Computed values

Task: estimate the r2SCAN+rVV10 result for the (010) surface plane of Sn<sub>2</sub>InTe<sub>2</sub>I (Cmcm, No. 63).
Answer: surface formation energy 0.24 J/m^2

Q: What does r²SCAN give for the (001) surface plane of OsTa<sub>2</sub> (I4/mmm, No. 139)?
A: The surface formation energy is 3.05 J/m^2.

Q: What does r²SCAN give for the (011) surface of Sr5W3O14 (Aea2)?
A: The surface formation energy is 1.02 J/m^2.

Q: What does r²SCAN give for the (11-21) surface of KNa11Rh6F36 (P321)?
A: The surface formation energy is 0.34 J/m^2.

Task: estimate the r²SCAN result for a (100) slab of HgAlSiO5H (#62).
Answer: surface formation energy 0.95 J/m^2

Task: estimate the r²SCAN result for the (1-11) surface plane of Ta<sub>3</sub>IrIn<sub>3</sub>Bi<sub>8</sub>AsO<sub>28</sub> (P1, No. 1) (remark: perhaps lowered by a distortion).
Answer: surface formation energy 0.83 J/m^2

Task: estimate the r2SCAN+rVV10 result for the (113) surface plane of BiRu<sub>4</sub>Zr<sub>3</sub> (P4/mmm, No. 123).
Answer: surface formation energy 1.92 J/m^2

Task: estimate the r2SCAN+rVV10 result for the (112) surface plane of Y<sub>2</sub>C<sub>2</sub>Te (Pnma, No. 62).
Answer: surface formation energy 1.20 J/m^2

Q: What does r²SCAN give for the (100) surface plane of Al<sub>2</sub>MgSiP<sub>4</sub> (Pmn2<sub>1</sub>, No. 31)?
A: The surface formation energy is 0.88 J/m^2.

Q: What does r2SCAN+rVV10 give for the (11-23) surface plane of BiCa<sub>4</sub>O<sub>6</sub> (R3, No. 146) (remark: perhaps lowered by a distortion)?
A: The surface formation energy is 0.78 J/m^2.

Q: What does r2SCAN+rVV10 give for the (211) surface plane of SnZn<sub>15</sub>Te<sub>16</sub> (I-43m, No. 217) (remark: perhaps lowered by a distortion)?
A: The surface formation energy is 0.49 J/m^2.

Task: estimate the r²SCAN result for the (100) surface plane of Al<sub>6</sub>Dy<sub>5</sub>LaO<sub>18</sub> (Pmc2<sub>1</sub>, No. 26).
Answer: surface formation energy 1.80 J/m^2